DFT results

methyl-terminated amorphous SiO2 with residual OH (2.8 Si-CH3 and 1.4 OH per nm²), a model of SiOCH, reaction O-H* + SiMe2Cl2 → O-SiMe2Cl* + HCl (SiMe2Cl2 = dichlorodimethylsilane), 1.45 nm² surface unit cell, gas-phase pressure of 10 Pa
functional: transition-state theory on ωB97M-V//r²SCAN+rVV10
remark: not checked against measurements; one patch of a glass that a learned potential made; the slab may have a lower form
Arrhenius activation energy of the gaseous product's desorption step, 250 °C: 0.22 eV
log10 of the first-order rate constant for desorption of the gaseous product in s⁻¹ at 250 °C: 12.5